When an added Au atom in a-La$_2$O$_3$ (charge +1 e, most stable site in each amorphous cell, cell-averaged) is calculated with DFT-r2SCAN (remark: this method missed its lab check; a learned potential made the glass), the minimum interatomic distance to Au is 1.99 Å. We ran DFT-r2SCAN on an added Au atom in a-InGaZnO$_4$ (charge +1 e, most stable site in each amorphous cell, cell-averaged) (remark: this method missed its lab check; a learned potential made the glass) and found that its minimum interatomic distance to Au is 2.00 Å. When Au on W's site at the 1/2⟨111⟩ edge dislocation in W (Im-3m) (Burgers vector 1/2⟨111⟩, line along ⟨112⟩, glide plane (110), one defect per 7.7 Å of line) is calculated with DFT-PBEsol, the nearest-neighbor distance of Au in the bulk is 2.78 Å and the net charge on the gold atom from Löwdin population analysis, in the bulk is 0.66 e.